Compound, Space group, System, Theory, Remark, Result
indium phosphide, -, "Cd_In-v_P pair, charge 0, atom: In with 3 P at 2.61 to 2.67 Å and 1 In at 3.19 Å, 2.1 Å from the defect", PBEsol ΔSCF on r2SCAN geometries, "such values missed their lab check, which had only other elements; one k-point can split like atoms by about 0.3 eV", In 3d core-level shift (CLS) referenced to the ideal bulk crystal -0.07 eV
a-InGaZnO (In:Ga:Zn = 5:1:3), -, "O atom (bonded to 2 In and 2 Zn at 1.97 to 2.20 Å), sample 6, generated by quenching, no defect introduced", r²SCAN, such values missed their lab check; a learned potential made the glass, C_Q(¹⁷O) 2.18 MHz; quadrupole asymmetry parameter η 0.81
amorphous SiO2 with 4.1 OH/nm², -, "reaction O-H* + O-TiI3* → (O)2TiI2* + HI (later ligand exchange; following O-H* + TiI4 → O-TiI3* + HI; the grafted Ti is bonded to one O and one OH of the surface), A = 1.45 nm² per surface cell", ωB97M-V//r2SCAN+rVV10, r2SCAN+rVV10 missed its lab check on barriers; one patch of a glass that a learned potential made, "forward activation energy 0.61 eV; energy barrier of the reverse surface reaction, from adsorbed products 0.47 eV"
gaseous LaMe2(OH), -, name: hydroxodimethyllanthanum, G0W0@ωB97X-D3(BJ)//ωB97X-D3(BJ), not checked against measurements, "binding energy of occupied level 7 counted down from the HOMO, degenerate levels counted once 24.8 eV; binding energy of occupied level 8 counted down from the HOMO, degenerate levels counted once 25.2 eV; binding energy of occupied level 9 counted down from the HOMO, degenerate levels counted once 29.4 eV"
gaseous C6F6, -, name: hexafluorobenzene, G0W0@ωB97X-D3(BJ)//ωB97X-D3(BJ), not checked against measurements, "binding energy of occupied level 16 counted down from the HOMO, degenerate levels counted once 39.2 eV"
SiO2 on Si0.75Ge0.25(001) biaxially strained to the Si lattice constant, -, Si atom (bonded to 3 Si at 2.34 to 2.44 Å; 2.1 Å from the defect's centre; 4.9 Å into the Si0.75Ge0.25 from the interface) at a Ge vacancy (charge -2; 6.3 Å into the Si0.75Ge0.25 from the interface) in a stack, HSE, one small model of the interface; the alloy is an ordered stand-in, IAO atomic charge of silicon in the electronic ground state -0.14 e
tungsten disulfide, P6_3/mmc, "decohesion between adjacent (0001) planes, 2H in Ramsdell notation", r2SCAN+rVV10, this method missed its lab check; leaves out plastic flow and lattice trapping, Griffith fracture toughness K_Ic 0.143 MPa m^0.5
a-InGaZnO (In:Ga:Zn = 10:1:1), -, "O atom (neighbours In at 2.07 Å (which has 5 O), In at 2.12 Å (6 O), In at 2.13 Å (6 O); 2.69 Å from the defect) at interstitial H (charge -1; as H on metal; nearest metals In at 1.8 Å, Ga at 2.3 Å, In at 2.9 Å, In at 2.9 Å and In at 3.7 Å)", LAK on r2SCAN geometries, "such values missed their lab check; a learned potential made the glass; usually not the lowest form at this charge; the sign means little, as η is near 1", C_Q(¹⁷O) -3.33 MHz; quadrupole asymmetry parameter η 0.99
beta-Si3N4 (0001) (clean surface), -, "N atom (bonded to C and Ta) of intact adsorbed Ta(NtBu)(NEt2)3, coverage = 0.67/nm2", HSE06 ΔSCF on r2SCAN+rVV10 geometries, "its lab check passed, but had no case like this; the surface is metastable, as it has a lower form", "N 1s binding energy (referenced to the vacuum level of the adsorbate-free surface, calibrated to one measured line) 403.12 eV; N 1s core-level shift with respect to the substrate line 0.46 eV"
HZO, Pc, "Mg_Hf-Sr_Hf pair, polar orthorhombic phase, Hf and Zr in alternate (001) planes, charge 0, atom: Sr with 8 O at 2.37 to 3.01 Å, part of the defect", r²SCAN, -, QTAIM atomic charge of Sr in the ground state 1.62 e
a-InGaZnO (In:Ga:Zn = 4:2:3), -, "Zn atom (bonded to 4 O; 3.99 Å from the defect) at an O vacancy with one H 2.2 Å away (charge -1; as H on metal; the missing O was bonded to 2 In and 2 Ga; the metals nearest to the vacant site are In at 1.5 Å, Zn at 1.7 Å, In at 2.3 Å, Ga at 2.8 Å and Ga at 3.7 Å)", LAK on r2SCAN geometries, "such values missed their lab check; a learned potential made the glass; metals trap two of the electrons, and in HSE06 such forms are almost never as stable as charge +1", ⁶⁷Zn quadrupole coupling constant (C_Q) 24.9 MHz
sixfold-coordinated site on the α-AlF3 (01-12) surface, -, "reaction Al(CH3COO)* + F* + CH3COOH(g) → Al(CH3COO)2* + HF(g) at a top Al atom (originally bonded to 6 F), surface area of 1.92 nm² per cell", rev-vdW-DF2//r2SCAN+rVV10, not checked against measurements; a state may be metastable, ΔE_rxn for the ligand-uptake step -0.29 eV
TiN(111) with NH adsorbed at 100% of the lattice positions that the next N atoms would occupy, -, "surface N atom (bonded to H and 3 Ti, and to Al of the adsorbate; donating an H bond to N; 0.2 Å above the adsorbate-free surface's top heavy atom) beside intact adsorbed AlEt3, coverage = 1.08/nm2", PBEsol ΔSCF on r2SCAN+rVV10 geometries, "its lab check passed, but had no case like this; an idealized termination", "N 1s BE (vs. E_F, one-point calibration to experiment) 397.05 eV; N 1s core-level shift with respect to the substrate line -0.39 eV"
monoclinic HfO2, P21/c, "C on O's site next to Ca on Hf's site, charge 0, spin 1, on the O site with 3 Hf at a mean 2.08 Å, about C1 symmetry, nucleus: O with 1 C at 1.33 Å, 2 Hf at 2.11 to 2.80 Å and 1 Ca at 2.25 Å, 1.33 Å from the atom with the most spin", r2SCAN on HSE06 geometries, in a test radical the isotropic part was over 25% off the all-electron value, isotropic part of the ¹⁷O hyperfine tensor -23.2 MHz; anisotropic part b of the ¹⁷O hyperfine interaction (A∥ = a_iso + 2b) 11.1 MHz
rutile titanium dioxide, P4_2/mnm, "point defect Os_Ti, net magnetization 3 μB (q = +1), 2 μB (q = 0)", HISS, depends on the cell's size; such values missed their lab check, "lattice relaxation energy in charge state +1, starting from the relaxed structure of charge state 0 0.96 eV; S_HR in charge state +1, from the geometry of charge state 0 14; ħΩ (charge +1, +1/0 configuration coordinate) 59 meV; lattice relaxation energy in charge state 0, starting from the relaxed structure of charge state +1 0.93 eV; S_HR in charge state 0, from the geometry of charge state +1 15; ħΩ (charge 0, +1/0 configuration coordinate) 57 meV"
a-Ga2O3, -, "Ga atom (bonded to 5 O at 1.88 to 1.96 Å), sample 6, generated by quenching, no defect introduced", r²SCAN, such values missed their lab check; a learned potential made the glass, gallium-71 quadrupolar coupling C_Q 19.3 MHz; quadrupole asymmetry parameter η 0.31